Calculated properties

| Formula | Space group | System | Functional | Remark | Result |
|---|---|---|---|---|---|
| bare (110)-oriented molybdenum surface | - | Si atom (bonded to N and 3 C) of intact adsorbed SiMe3(NEt2), coverage 0.89 per nm² | r2SCAN ΔSCF on r2SCAN+rVV10 geometries | not checked against measurements | initial-state part of the Si 2p3/2 shift (relative to Si bonded to N and 3 C in gaseous SiMe3(NEt2), after adding the adsorbate-free surface's work function) 2.01 eV |
| the gas-phase dissociative electron attachment e⁻ + HfCl2(NH2)2 → HfCl(NH2)2⁻ + Cl | - | - | r2SCAN-D4//ωB97X-D3(BJ) | not checked against measurements | thermochemical threshold energy at 0 K 4.97 eV |
| reaction SiCl3N(CH3)2* → N(CH3)2* + SiCl3* on Si/Ti-terminated C54-TiSi2(131) (axes a < b < c) | - | - | harmonic transition-state theory on r2SCAN+rVV10//rev-vdW-DF2 | the same calculation in rev-vdW-DF2 missed its lab check on barriers; only an estimate, as no saddle converged; further bonds break past the saddle | log10 of the forward rate constant in s⁻¹ (200 °C) 2.0; log10 of the forward rate constant in s⁻¹ (300 °C) 4.0; log10 of the forward rate constant in s⁻¹ (400 °C) 5.4; log10 of the backward rate constant in s⁻¹ (300 °C, per site at unit coverages) -9.6; log10 of the reaction probability per collision from the gas (300 °C) -3.9 |
| amorphous mixed oxide of indium, gallium and zinc in the atomic proportions 1:1:2 | - | Ga atom (bonded to 4 O at 1.83 to 1.88 Å), defect-free, quenched sample 6 | r2SCAN with semicore states | such values missed their lab check; a learned potential made the glass | quadrupole coupling C_Q of ⁷¹Ga -12.2 MHz |
| w-AlN(0001) capacitor with MoO2-terminated SrMoO3(001) electrodes under short-circuit boundary conditions | - | 8 cation planes thick, cubic perovskite SrMoO3 strained to fit the film, single domain, at the interface that the polarization points away from | r2SCAN+rVV10 | not checked against measurements; an electrode reconstructed; an interface reacted | distance from the film's outermost cations to the electrode's first plane 2.65 Å; buckling of the electrode's first plane 2.79 Å; Bader charge of the nearer half of the electrode 1.36 e/nm²; mean Bader charge of the film's outermost N -1.99 e; greatest height of the film's N beyond its outermost cations 2.62 Å |
| GaInO4Zn | P2/m | Se incorporated on the O sublattice (Se_O), Ga and Zn ordered in rows, charge +1, spin 1/2, on the O site with 2 Ga and 2 Zn at a mean 2.03 Å, about Cs symmetry, nucleus: In with 6 O at 2.12 to 2.27 Å, 3.44 Å from the atom with the most spin | HSE06 hybrid DFT | this charge is never the stable one | quadrupole coupling eQVzz/h of ¹¹⁵In 176 MHz; field-gradient asymmetry η 0.80; net spin on the atom (in its Voronoi cell) -0.001 electrons; net s spin on the atom (in its PAW sphere) -0.001 electrons; net p spin on the atom (in its PAW sphere) -0.002 electrons |
| Lu- and Ta-codoped o-HfO2 (Pca2₁), Lu at 3.12% and Ta at 3.12% of the cation sublattice | - | stress-free, one quasi-random Hf30LuTaO64 cell, lowest unconstrained path found for polarization reversal in 32 formula units | DFT (PBEsol) | not checked against measurements | switching barrier 58.6 meV per formula unit |
| hydroxylated m-ZrO2(-111), OH_br density = 4.5 nm⁻² (br = bridging) | - | reaction O-H* + O-Hf(NMe2)3* → (O)2Hf(NMe2)2* + HNMe2 (later ligand exchange; following O-H* + Hf(NMe2)4 → O-Hf(NMe2)3* + HNMe2; the grafted Hf is bonded to two O of the surface), 1.33 nm² cell | transition-state theory on r2SCAN+rVV10 | this method missed its lab check on barriers; may be largely strain | log10 of the rate constant of crossing the barrier in s⁻¹ (100 °C) -1.9; log10 of the rate constant of crossing the barrier in s⁻¹ (200 °C) 1.2; log10 of the rate constant of crossing the barrier in s⁻¹ (300 °C) 3.3; log10 of the rate constant of crossing the barrier in s⁻¹ (400 °C) 4.7 |
| a free-standing (001) film of 6 cation layers cut from polar orthorhombic (Pca21) HfO2 | - | polar axis c, 1×2 cell, with 2 × (OH⁻ added on the positive face and H⁺ added on the negative face), doped with 1 La for Hf and 1 F for O per 52 Å² cell, dopants in the outermost cation layer at the polarization's negative face | r2SCAN+rVV10 | not checked against measurements; sensitive to the arrangement of H | change on doping in the vacuum-level step (polarization's positive face minus polarization's negative face) 0.23 eV |
| isolated system of one neutral carbon atom and one neutral gold atom | - | lowest electronic state found, classical scattering by the repulsive part of the potential, Au striking C at rest, by laboratory energy | scalar-relativistic r2SCAN | not checked against measurements | nuclear stopping cross section (at 1740 eV) 507 eV Å²; nuclear stopping cross section (at 5220 eV) 934 eV Å²; nuclear stopping cross section (at 17399 eV) 1580 eV Å²; nuclear stopping cross section (at 52197 eV) 2210 eV Å² |
| H2O on a GaN(0001) slab with 75% as many Cl as top Ga atoms | - | coverage 0.95 per nm², intact | r2SCAN+rVV10 | distant slab atoms move, so it may depend on the cell's size; the slab has an unscreened polarization field | shortest bond from adsorbate O to surface Ga 1.93 Å; shortest hydrogen bond (O-H···Cl, from the adsorbate's H to the acceptor) 1.95 Å; largest change in O-H bond length on adsorption 0.033 Å |
| polar orthorhombic (Pca21) Hf0.5Zr0.5O2 with Sm on 12.5% of the cation sites and compensating vacancies on 3.12% of the O sites | - | stress-free, one quasi-random Hf14Zr14Sm4O62 cell | DFT-LDA | not checked against measurements; the polar phase is strongly distorted | mean optical permittivity 5.21 |
| isolated Zn atom on substrate-free 1H-MoSe2 single layer with two side-by-side through-thickness Se divacancies | - | where it lands | r2SCAN+rVV10 | this method missed its lab check | distance from the sheet's mid-plane 1.23 Å |
| the gas-phase dissociative ionization e⁻ + GaBrI → GaBr + I⁺ + 2 e⁻ | - | - | PBE0-D3(BJ)//ωB97X-D3(BJ) | not checked against measurements | thermochemical threshold energy at 0 K 11.45 eV |
| interstitial Na impurity in hydrogenated silicon carbonitride dielectric (amorphous SiCN:H, [H] = 39 at.%) | - | charge +1, mean over cells | r2SCAN+rVV10 on r2SCAN geometries | not checked against measurements; the glass is a bond-switching model | barrier to migrate 10 Å from its lowest site 0.85 eV |
| amorphous In-Ga-Zn oxide (In:Ga:Zn = 2:1:1) | - | mean spectrum of 8 random O atoms, defect-free, quenched sample 3, 1 eV broadening, energy scale calibrated to ZnO's measured peak | LAK with a full core hole on r2SCAN geometries | such values missed their lab check; a learned potential made the glass | onset of the O K-edge absorption (where the cross-section reaches 0.25 Mb) 531.56 eV; centroid of the O K-edge absorption (over 528 to 548 eV) 538.32 eV; peak energy of the O K-edge absorption (1st of 2 peaks) 533.5 eV; peak energy of the O K-edge absorption (2nd of 2 peaks) 538.5 eV |
| pseudomorphic Co film on Ni(100) | - | - | RPBE | the same calculation in r2SCAN+rVV10 missed its lab check on wetting | energy per atom to add monolayer 1 from the unstrained bulk metal (negative if it wets) 0.13 eV; change in surface energy from the first monolayer, against the bulk metal 0.34 J/m²; binding energy per atom of the first monolayer against free atoms (positive if bound) 4.22 eV; energy per atom to bury the first monolayer under the substrate's top layer -0.19 eV |
| amorphous Al2O3 with 7.2 OH/nm² | - | reaction CHO2* + H* → HCOOH at a full inhibitor layer of HCOOH (bound by HCOOH + OH* → CHO2* + H2O; 4.5 per nm²), 1.11 nm² cell | transition-state theory on HSE06-D3(BJ)//r2SCAN+rVV10 | r2SCAN+rVV10 missed its lab check on layers' densities and losses; one patch of a glass that a learned potential made; other bonds change too; the loss may only thin the layer; the slab has a lower form | log10 of the net rate per site in s⁻¹, ignoring competing reactions (150 °C) 0.2; log10 of the net rate per site in s⁻¹, ignoring competing reactions (250 °C) 3.1; log10 of the net rate per site in s⁻¹, ignoring competing reactions (350 °C) 4.8; log10 of the net rate per site in s⁻¹, ignoring competing reactions (450 °C) 6.0 |
| Si(100) (2×1) reconstructed surface with every dimer atom capped by one H | - | reaction Si(nPr)(OMe)3 → Si(nPr)(OMe)2* + OMe* (opening one of the surface's Si-Si bonds; Si(nPr)(OMe)3 = trimethoxy(propyl)silane), 1.18 nm² cell | optB88-vdW//r2SCAN+rVV10 | r2SCAN+rVV10 missed its lab check on barriers | activation barrier (from the adsorbed state) 1.61 eV; transition-state energy (relative to the separated reactants) 0.90 eV |
| porous carbon-doped oxide (SiCOH) with a methyl-to-silicon ratio of 2:3 (Si27C18O45H54 supercell) | - | one HCl molecule, at one cell's bottleneck, centred 2.63 Å from the nearest atom of the undisturbed glass, closest contact H to O 2.56 Å | rev-vdW-DF2 on r2SCAN+rVV10 geometries | not checked against measurements; the glass is a bond-switching model; a lower path may be missing | barrier to permeation (highest point of the easiest path through the glass, relative to the free gas) -0.17 eV; barrier to diffusion (highest point of the easiest path through the glass, relative to the lowest site) 0.21 eV |
| La on Si's site in a stack of amorphous SiO2 between Ru(0001) electrodes with 1.1 more O per nm² | - | 9.6 Å from the electrode's outer plane at interface 1, in the amorphous SiO2, at a site bonded to 4 O, 10.5×10¹³ per cm² | r2SCAN meta-GGA | one site in one model; a lone defect's would differ; not checked against measurements | formation energy at the electrode's Fermi level (against double hcp La and Si) 1.62 eV |
| fcc aluminum (111) junction with a 4-atomic-plane hcp ruthenium (0001) liner | - | listed from the bottom up, strained by up to 3%, close-packed rows parallel, the two leads aligned | DFT (PBEsol) | the same calculation in r2SCAN missed its lab check; an idealized interface | work of adhesion (between the Ru and the upper Al) 5.00 J/m² |
| Mo3Si | Pm-3n | Ni on Si's site | r2SCAN meta-GGA | not checked against measurements | formation energy relative to that of Ni's most stable site (extreme Mo-rich limit, where a native defect costs no energy) 0.00 eV; formation energy relative to that of Ni's most stable site (extreme Si-rich limit, where a native defect costs no energy) 1.32 eV; formation energy relative to that of Ni's most stable site (chemical potentials midway between their two extremes) 0.00 eV |
| gas-phase dissociation Te(tBu)2⁺ → Te(tBu)⁺ + tBu | - | - | ωB97M-V//ωB97X-D3(BJ) | not checked against measurements | dissociation energy at 0 K 2.59 eV |